Calculated properties

Formula	Case	Method	Remark	Fermi level above the 4H-SiC VBM at which charge states +1 and -1 have equal formation energy [eV]
interstitial H near the interface of nitrided SiO2 on 4H-SiC(11-20)	5.5 Å into the amorphous SiO2 from interface 1, bonded to 1 O at charge +1, bonded to 1 Si at charge -1	DFT-r2SCAN	one site in one model; its depth differs with its charge; the same calculation in HSE06 missed its lab check	1.44